Computed values

formula & space group & case & theory & result \\
\hline
hexagonal MnPtGa & P63/mmc & (11-24) surface & DFT (r2SCAN) & surface formation energy 1.37 J/m² \\
SnIn$_{2}$ZnSb$_{4}$ & I$\bar{4}$ & - & r2SCAN+rVV10 & theoretical density 5.70 g cm⁻³; formation energy with respect to competing phases 4 meV/atom; E$_{coh}$ 2.84 eV/atom \\